Calculated properties

ordered Ba1.5Sr0.5InGaO5 (P1) by rMS-RPBEl (remark: doubtful: it includes the strain energy of another functional's geometry) → energy of mixing from Ba2InGaO5 and Sr2InGaO5 in the Ima2 structure 2.262 meV/atom
BaSrInGaO5 (Cm) by rMS-RPBEl (remark: doubtful: it includes the strain energy of another functional's geometry) → energy of mixing from Ba2InGaO5 and Sr2InGaO5 in the Ima2 structure 8.493 meV/atom